Calculated properties

ordered RuSe₀.₅S₁.₅ (P2₁, No. 4)
functional: r²SCAN + SOC
remark: The undoped crystal's own electrons and holes change the coefficient by 10 μV/K or more up to 10¹⁸ per cm³ at 600 K and up to 10²⁰ at 900 K, and the second set's often at heavier doping and lower temperature too. Those values, of which some even have their sign reversed, hang on the gap, and on giving electrons and holes the same relaxation time. r2SCAN usually makes a gap too narrow. HSE06 gives these bands a gap of 1.45 eV
intrinsic carrier concentration at 600 K: 1.9e+17 per cm³
intrinsic carrier concentration at 900 K: 3.6e+18 per cm³

CaSnSeS (Pmm2, No. 25)
functional: HSE06 + SOC
intrinsic carrier concentration at 300 K: 1.2e+17 per cm³
intrinsic carrier concentration at 600 K: 1.4e+18 per cm³
intrinsic carrier concentration at 900 K: 4.5e+18 per cm³